Computed values

At the LDA level, indium on the gallium site in Mg5GaSn in P4/mmm (1/8 substitution) (remark: doubtful: it includes the strain energy of another functional's geometry) shows a ΔE_sub of 0.33 eV.
At the LDA level, silicon on the indium site in CuHg2InS4 in Pmn21 (1/4 substitution) shows a ΔE_sub of 0.81 eV.
At the r2SCAN level, the neutral tin self-interstitial in Hf2TaSn2Se10 in C2/m (45-site supercell) (remark: doubtful: the cells may differ in a second way, such as a distortion that only some of them made, so their differences needn't come from the stated change) shows a near-Fermi-level density of states (DOS, window half-width ≈ 0.4 eV) of 0.213 states/eV per atom.
At the LDA level, the (110) surface of Rb2RhCo2S4 in Fmmm (9.8 Å film) shows a net magnetization of 0.44 μB per atom.
According to EAM (force field), Ti2Cu3Al in Cmmm (remark: doubtful: it relaxed to a cell whose proportions differ from the given one's by over 8%) has a softest optical mode frequency at q = 0 (negative if unstable) of -54.87 cm-1.
According to r2SCAN+rVV10, Co2PtNi(100) surface in I4/mmm (film 7.2 angstroms in thickness) has an electron work function of 4.85 eV.
According to r2SCAN, the neutral niobium vacancy (site 4 of 4) in Ta2Nb4As3P3 in Cm (relative to the pure elements, supercell of 36 atoms) has a formation energy of 4.11 eV.
According to HSE06, antimony on the vanadium site in VPt2S6 in P-3m1 (1/4 substitution) has a net spin magnetization integrated over the cell of 3.779 Bohr magnetons and a max. atomic spin moment ms of 1.412 Bohr magnetons.
At the HSE06 level, the neutral fluorine vacancy (2-fold site) in CsRbTeF6 in P3 (27-site supercell) shows a mean outward relaxation of the nearest neighbours around the defect of -0.185 angstrom and a maximum displacement of a host atom from its unrelaxed position of 1.775 angstrom.
At the PBEsol level, ordered Sr0.5Ca0.5O2(010) surface in C2/m (film 4.7 angstroms in thickness) shows a VBM depth below vacuum of 3.69 eV.
According to optB88-vdW, BaPdP(11-20) surface in P-6m2 (film 4.2 angstroms in thickness) (remark: doubtful) has a near-Fermi-level density of states (DOS, window half-width ≈ 0.2 eV) of 1.014 states/eV per atom.
According to r2SCAN, Mg3Sc4Hf(110) surface in P4/mmm (film 9.1 angstroms in thickness) has an electron work function of 3.38 eV.
According to r2SCAN, IrCo3Si2 in Pmc21 has a unit-cell edge length a of 3.731 angstrom, a length of lattice vector b of 6.977 angstrom and a c lattice constant of 5.265 angstrom.
According to HSE06, the neutral chromium vacancy (site 1 of 2) in ordered Sr0.5Ca0.5CrO4 in I-4m2 (36-site supercell) has a calculated largest gap near EF of 2.715 eV, a calculated gap between the highest occupied and lowest unoccupied levels of 2.715 eV, a net spin magnetization integrated over the cell of 6 Bohr magnetons and a max. atomic spin moment ms of 1.406 Bohr magnetons.
According to r2SCAN, the neutral hafnium vacancy in Hf2IrAl3 in R-3m (24-site supercell) has a mean outward relaxation of the nearest neighbours around the defect of 0.003 angstrom and a maximum displacement of a host atom from its unrelaxed position of 0.129 angstrom.
According to PET-OMat-S (machine-learned potential), Nb substituting for Ta in TaMo2CrN2 in P4mm (1 in 4) has a ΔE_sub of 0.24 eV.